CaGa2Sb2 [R-3m]
functional: r2SCAN+rVV10
theoretical density: 5.11 g cm⁻³
energy relative to the most stable decomposition products: 13 meV/atom
atomization energy per atom: 3.32 eV/atom
electronic DOS g(EF): 0.04 per eV per atom

ordered InSb0.2As0.4P0.4 [C2]
functional: r2SCAN+rVV10
theoretical density: 5.35 g cm⁻³
energy relative to the most stable decomposition products: 14 meV/atom
atomization energy per atom: 3.24 eV/atom

La6Ni2Bi [Immm], (100) surface, no spin
functional: r2SCAN meta-GGA
γ_surf: 0.70 J/m2

Co7NiSi16 [Fm-3m]
functional: r2SCAN meta-GGA
shear modulus: 81 GPa
modulus of elasticity in tension: 214 GPa

Ba2Bi2O5 [P-3]
functional: r2SCAN meta-GGA
theoretical density: 4.80 g cm⁻³
energy relative to the most stable decomposition products: 73 meV/atom
atomization energy per atom: 4.56 eV/atom

YPaAs2 [P63/mmc]
functional: r2SCAN meta-GGA
magnetic moment: 0.00 μB per atom

Y3Cu6Sn5 [Immm]
functional: r2SCAN meta-GGA
magnetic moment: 0.00 μB per atom

Ba2CaH6 [Cmce]
functional: an estimate of Ce³⁺'s light (r2SCAN+U ΔSCF and a learned potential's force constants)
Ce(III) luminescence Stokes shift (est.): 0.53 eV
est. emission FWHM per band (Ce³⁺ doublet, 300 K): 389 meV

Mg3Nb2O8 [Cmce]
functional: r2SCAN meta-GGA
energy relative to the most stable decomposition products: 46 meV/atom

(NH4)7Li(NH3)(IO4)8 [P1]
functional: HSE06+D3
magnetic moment: 0.00 μB per atom

V2Cd2C(0001) [P-3m1]
functional: the study of adsorption in HSE06+D4 (starting from r2SCAN's structures)
HSE06+D4 adsorption energy of oxygen: 1.49 eV

NaFePt2 [Pnma]
functional: r2SCAN meta-GGA
shear modulus: 33 GPa
modulus of elasticity in tension: 89 GPa